Simulation summary

Within DFT (r2SCAN), a Cr interstitial defect (Cr_i) in Ti2AlC [#194] is found to have an atomic magnetic moment of chromium of 3.15 μB, a relaxation volume of 11.3 Å3, a closest Cr-Al contact of 2.38 Å and a closest Cr-Ti contact of 2.61 Å. Within rev-vdW-DF2, the band of the Si-O stretch of O bonded to Ir and Si (one mode per cell) at the reacting site after the step O-H* + Ir(MeCp)(chd) → O-Ir(chd)* + MeCpH (chd = 1,3-cyclohexadiene) on hydroxylated α-cristobalite SiO2(101) (single silanols, 4.9 OH/nm²) (supercell cross-section 1.6 nm²) (remark: the product may have lower forms) is found to have a mean bond distance of the stretching bonds of 1.634 Å.